Bi3Se4 (space group R-3m), +1.6% uniaxial strain along [1-100], other dimensions held by DFT-LDA (remark: doubtful) -> energy relative to the unstrained cell 1.442 meV/atom
ClCu$_{2}$N (space group P4$_{2}$, tetragonal) by SevenNet-l3i5 (machine-learned potential) -> formation energy 0.31 eV/atom